| crystal | symmetry | system | functional | density of states N(E) averaged over approximately EF ± 0.4 eV [states/eV per atom] |
|---|---|---|---|---|
| In4Ga2P3Sb3 | P1 | neutral Ga vacancy (next to 3 P and 1 Sb), periodic cell with 36 atoms | SOGGA | 0.158 |